First-principles data

Q: What does DFT-PBEsol give for Na2PtH4 [I4/mmm] (remark: doubtful)?
A: The m_h* (harmonic average over directions) is 2.011 m_e.

Task: estimate the WC result for SnBiSbTe4 [R3m] (remark: doubtful: the gap is so narrow that the bands may be inverted).
Answer: m_h* (harmonic average over directions) 0.062 m_e

Task: estimate the optB88-vdW result for SnSi5 [Pm] (remark: doubtful: the gap is so narrow that the bands may be inverted).
Answer: m_h* (harmonic average over directions) 0.191 m_e

Q: What does PBE+D3(BJ) give for La8O4Se7S [P1]?
A: The m_h* (harmonic average over directions) is 0.777 m_e.

Q: What does DFT-PBEsol give for ZrSi4GeN8 [I-4] (remark: doubtful)?
A: The m_h* (harmonic average over directions) is 2.196 m_e.

Task: estimate the DFT-PBE result for 2H-CdI2 [P-3m1].
Answer: m_h* (harmonic average over directions) 0.674 m_e

Task: estimate the DFT-PBE result for ScGa2AlO6 [R3] (remark: doubtful).
Answer: m_h* (harmonic average over directions) 2.067 m_e

Q: What does DFT-PBE give for Al3PSbAs [Cm]?
A: The m_h* (harmonic average over directions) is 0.245 m_e and the ΔE_mix vs. Cm Al3PAs2 and Cm Al3PSb2 is 21.78 meV/atom.

Q: What does DFT-PBEsol give for AlNbO4 [I-4m2] (remark: doubtful)?
A: The m_h* (harmonic average over directions) is 2.579 m_e.

Task: estimate the DFT-r2SCAN result for K4MgNi3F12 [Im-3m] (remark: not the ground state).
Answer: m_h* (harmonic average over directions) 1.217 m_e, largest local magnetic moment (spin contribution) 1.790 Bohr magnetons and ΔE_mix vs. Pm-3m KNiF3 and Pm-3m KMgF3 -2.673 meV/atom

Task: estimate the r2SCAN+rVV10 result for MoCrO5S [Pm] (remark: doubtful).
Answer: m_h* (harmonic average over directions) 2.018 m_e

Q: What does r2SCAN+D3(BJ)-ATM give for Ga3Al2P4As [R3m]?
A: The m_h* (harmonic average over directions) is 0.253 m_e.

Task: estimate the DFT-PBEsol result for Sr4Ca4Sn3Ge [Pm] (remark: doubtful: the gap is so narrow that the bands may be inverted).
Answer: m_h* (harmonic average over directions) 0.351 m_e

Task: estimate the DFT (LDA) result for Ca4As2Se [P-6m2].
Answer: m_h* (harmonic average over directions) 0.398 m_e

Task: estimate the DFT-PBEsol result for SrCaZn4P4 [C2/m].
Answer: m_h* (harmonic average over directions) 0.213 m_e, arithmetic mean of the Voigt and Reuss shear moduli 46.15 GPa, VRH Young's modulus 114.3 GPa, ω_max(Γ) of the simulation cell 320.6 cm^-1, ΔE_mix vs. P-3m1 CaZn2P2 and P-3m1 SrZn2P2 5.331 meV/atom and ν_VRH 0.238

Q: What does DFT (LDA) give for MoTe4Br [P-1] (remark: doubtful)?
A: The m_h* (harmonic average over directions) is 0.769 m_e.

Task: estimate the DFT-r2SCAN result for 1T-HfS2 [P-3m1].
Answer: m_h* (harmonic average over directions) 0.777 m_e

Q: What does mBJ give for BaPbZr2O6 [P4/mmm] (remark: doubtful)?
A: The m_h* (harmonic average over directions) is 0.687 m_e.

Q: What does LAK give for Ge3Hf2SiN8 [C2] (remark: doubtful)?
A: The m_h* (harmonic average over directions) is 2.019 m_e.

Task: estimate the DFT-PBE result for Y3BiO4SeS [Amm2].
Answer: m_h* (harmonic average over directions) 1.335 m_e

Task: estimate the RPBE+D3 result for Al5InGa2P2As6 [Pm].
Answer: m_h* (harmonic average over directions) 0.331 m_e

Q: What does rev-vdW-DF2 give for Sn3SSe5 [P31m]?
A: The m_h* (harmonic average over directions) is 0.642 m_e.

Task: estimate the PBE+D3 result for a 2D sheet of BiSbTe3 [C2/m] (2 layers).
Answer: m_h* (harmonic average over directions) 0.262 m_e

Q: What does WC give for rock-salt BaTe [Fm-3m]?
A: The m_h* (harmonic average over directions) is 0.364 m_e.

Q: What does PW91 give for In2ScGaO6 [R3] (remark: doubtful)?
A: The m_h* (harmonic average over directions) is 1.910 m_e.

Task: estimate the rSCAN result for Ba2SrHf3O9 [Cmmm] (remark: doubtful).
Answer: m_h* (harmonic average over directions) 1.245 m_e

Task: estimate the DFT-r2SCAN result for BaSrZr2O6 [Cmmm].
Answer: m_h* (harmonic average over directions) 1.268 m_e

Task: estimate the DFT-PBEsol result for Hf5SiN8 [R-3m] (remark: doubtful).
Answer: m_h* (harmonic average over directions) 0.599 m_e

Q: What does DFT-PBEsol give for Al5InPAs5 [Pm]?
A: The m_h* (harmonic average over directions) is 0.233 m_e and the ΔE_mix vs. Pm In6PAs5 and Pm Al6PAs5 is 11.04 meV/atom.

Task: estimate the DFT-r2SCAN result for K2AgBi [Cmcm].
Answer: m_h* (harmonic average over directions) 1.358 m_e

Task: estimate the LAK result for a 2D sheet of PbSb2Te4.
Answer: m_h* (harmonic average over directions) 0.267 m_e

Task: estimate the PBE+D3(BJ) result for Cd3Ga2GeO8 [Cm] (remark: doubtful).
Answer: m_h* (harmonic average over directions) 3.179 m_e